Task: estimate the HSE06 result for Al incorporated on the Hf sublattice paired with Ta incorporated on the Hf sublattice (AlHf–TaHf) in m-HfO2 (charge +1, spin 1/2, about C1 symmetry, nucleus: O with 3 Hf at 2.03 to 2.16 Å, 2.76 Å from the atom with the most spin) (remark: a lower, rearranged state exists).
Answer: principal ¹⁷O hyperfine value (smallest in size) -1.24 MHz, principal ¹⁷O hyperfine value (middle in size) -1.58 MHz, principal ¹⁷O hyperfine value (largest in size) -22.5 MHz and core-polarization part of the isotropic ¹⁷O hyperfine coupling 5.77 MHz

Task: estimate the HSE06 result for Rh incorporated on the Mg sublattice (RhMg) in Mg1 O1 (charge +2, spin 1/2, about D4h symmetry, nucleus: O with 6 Mg at 2.05 to 2.13 Å, 4.68 Å from the atom with the most spin, mean of 8 alike).
Answer: principal ¹⁷O hyperfine value (smallest in size) 0.13 MHz, principal ¹⁷O hyperfine value (middle in size) 0.14 MHz, principal ¹⁷O hyperfine value (largest in size) -1.03 MHz and core-polarization part of the isotropic ¹⁷O hyperfine coupling 0.23 MHz

Q: What does HSE06 give for Si incorporated on the Al sublattice paired with Zn incorporated on the Al sublattice (SiAl–ZnAl) in α-Al2O3 (charge +1, spin 1/2, about C1 symmetry, nucleus: O with 3 Al at 1.87 to 1.95 Å and 1 Zn at 1.92 Å, 3.91 Å from the atom with the most spin)?
A: The principal ¹⁷O hyperfine value (smallest in size) is 6.18 MHz, the principal ¹⁷O hyperfine value (middle in size) is 6.24 MHz, the principal ¹⁷O hyperfine value (largest in size) is -83.6 MHz and the core-polarization part of the isotropic ¹⁷O hyperfine coupling is 25.0 MHz.

Task: estimate the HSE06 result for Zr incorporated on the In sublattice paired with interstitial F (Zr(In)–F(i)) in bixbyite In2O3 (charge +1, spin 1/2, on the In site with 6 O at a mean 2.19 Å, about C1 symmetry, nucleus: O with 4 In at 2.13 to 2.23 Å, 2.62 Å from the atom with the most spin) (remark: a lower, rearranged state exists).
Answer: principal ¹⁷O hyperfine value (smallest in size) 0.57 MHz, principal ¹⁷O hyperfine value (middle in size) 0.67 MHz, principal ¹⁷O hyperfine value (largest in size) -37.6 MHz and core-polarization part of the isotropic ¹⁷O hyperfine coupling 10.9 MHz

Task: estimate the HSE06 result for Al incorporated on the Si sublattice paired with a missing O atom (AlSi–VO) in zircon (ZrSiO4) (charge 0, spin 1/2, about Cs symmetry, nucleus: O with 1 Al at 1.72 Å and 2 Zr at 2.05 to 2.22 Å, 1.72 Å from the atom with the most spin, mean of 2 alike).
Answer: principal ¹⁷O hyperfine value (smallest in size) -10.1 MHz, principal ¹⁷O hyperfine value (middle in size) -10.3 MHz, principal ¹⁷O hyperfine value (largest in size) -20.8 MHz and core-polarization part of the isotropic ¹⁷O hyperfine coupling 2.58 MHz

Task: estimate the HSE06 result for Al incorporated on the Zr sublattice paired with Hf incorporated on the Zr sublattice (AlZr–HfZr) in monoclinic ZrO2 (charge 0, spin 1/2, about C1 symmetry, nucleus: O with 1 Al at 2.11 Å and 2 Zr at 2.32 to 2.33 Å, with the most spin) (remark: a lower, rearranged state exists).
Answer: principal ¹⁷O hyperfine value (smallest in size) 79.9 MHz, principal ¹⁷O hyperfine value (middle in size) 80.9 MHz, principal ¹⁷O hyperfine value (largest in size) -308 MHz and core-polarization part of the isotropic ¹⁷O hyperfine coupling 111 MHz

Q: What does HSE06 give for Ni incorporated on the Ti sublattice (NiTi) in rutile TiO2 (charge -2, spin 1, about D2h symmetry, nucleus: O with 3 Ti at 1.94 to 1.97 Å, 4.53 Å from the atom with the most spin, mean of 2 alike)?
A: The principal ¹⁷O hyperfine value (smallest in size) is -0.04 MHz, the principal ¹⁷O hyperfine value (middle in size) is -0.12 MHz, the principal ¹⁷O hyperfine value (largest in size) is -0.82 MHz and the core-polarization part of the isotropic ¹⁷O hyperfine coupling is -0.01 MHz.

Q: What does HSE06 give for C incorporated on the Si sublattice paired with interstitial Li (C(Si)–Li(i)) in α-quartz SiO2 (charge 0, spin 1/2, about C1 symmetry, nucleus: O with 1 C at 1.40 Å, 1 Si at 1.66 Å and 1 Li at 1.98 Å, 1.4 Å from the atom with the most spin)?
A: The principal ¹⁷O hyperfine value (smallest in size) is -6.50 MHz, the principal ¹⁷O hyperfine value (middle in size) is -7.03 MHz, the principal ¹⁷O hyperfine value (largest in size) is -47.6 MHz and the core-polarization part of the isotropic ¹⁷O hyperfine coupling is 9.27 MHz.

Q: What does HSE06 give for O incorporated on the P sublattice paired with S incorporated on the P sublattice (OP–SP) in Ga1 P1 (charge +1, spin 1/2, about Cs symmetry, nucleus: O with 3 Ga at 2.00 to 2.01 Å, part of the defect, 2.84 Å from the atom with the most spin) (remark: this charge is never the stable one)?
A: The principal ¹⁷O hyperfine value (smallest in size) is -125 MHz, the principal ¹⁷O hyperfine value (middle in size) is -125 MHz, the principal ¹⁷O hyperfine value (largest in size) is -153 MHz and the core-polarization part of the isotropic ¹⁷O hyperfine coupling is 5.16 MHz.

Q: What does HSE06 give for Cu incorporated on the Zn sublattice paired with Sn incorporated on the Zn sublattice (CuZn–SnZn) in O1 Zn1 (charge +2, spin 1/2, about C1 symmetry, nucleus: O with 1 Cu at 1.89 Å and 3 Zn at 1.95 to 2.01 Å, 1.89 Å from the atom with the most spin)?
A: The principal ¹⁷O hyperfine value (smallest in size) is -6.42 MHz, the principal ¹⁷O hyperfine value (middle in size) is -6.93 MHz, the principal ¹⁷O hyperfine value (largest in size) is -42.0 MHz and the core-polarization part of the isotropic ¹⁷O hyperfine coupling is 9.22 MHz.

Task: estimate the HSE06 result for Li incorporated on the Zn sublattice paired with Li incorporated on the Zn sublattice (LiZn–LiZn) in Ga1 In1 O4 Zn1 in P2/m (Ga and Zn ordered in rows, charge -1, spin 1/2, about Cs symmetry, nucleus: O with 1 Ga at 1.89 Å and 2 Li at 2.01 Å, with the most spin).
Answer: principal ¹⁷O hyperfine value (smallest in size) 83.3 MHz, principal ¹⁷O hyperfine value (middle in size) 85.6 MHz, principal ¹⁷O hyperfine value (largest in size) -304 MHz and core-polarization part of the isotropic ¹⁷O hyperfine coupling 110 MHz

Task: estimate the HSE06 result for Mn incorporated on the La sublattice (MnLa) in hexagonal La2O3 (charge +1, spin 3/2, about Cs symmetry, nucleus: O with 1 Mn at 1.83 Å and 3 La at 2.54 to 2.61 Å, 1.83 Å from the atom with the most spin) (remark: this charge is never the stable one).
Answer: principal ¹⁷O hyperfine value (smallest in size) -2.95 MHz, principal ¹⁷O hyperfine value (middle in size) -11.1 MHz, principal ¹⁷O hyperfine value (largest in size) -18.0 MHz and core-polarization part of the isotropic ¹⁷O hyperfine coupling 2.41 MHz

Q: What does HSE06 give for O on N's site next to a vacancy of B in h-BN in P63/mmc (at the measured lattice, charge -1, spin 1/2, about C2v symmetry, nucleus: O with 2 B at 1.36 to 1.37 Å, part of the defect, 2.71 Å from the atom with the most spin)?
A: The principal ¹⁷O hyperfine value (smallest in size) is 6.41 MHz, the principal ¹⁷O hyperfine value (middle in size) is 6.51 MHz, the principal ¹⁷O hyperfine value (largest in size) is 7.26 MHz and the core-polarization part of the isotropic ¹⁷O hyperfine coupling is 0.00 MHz.